Ni-Au compound Ni₅Au (P4/mmm, No. 123); EAM (force field); bulk modulus 151 GPa